Calculated properties

1. NaLiSnO3 [C2, #5]: DFT (PBEsol) (remark: doubtful: the cell and its end members may not have kept one structure) ΔH_mix relative to Na2SnO3 (C2/c) and Li2SnO3 (C2/c) 41.00 meV/atom
2. Na3LiSn2O6 [P1, #1]: HISS (remark: doubtful: it includes the strain energy of another functional's geometry) ΔH_mix relative to Na2SnO3 (C2/c) and Li2SnO3 (C2/c) 18.70 meV/atom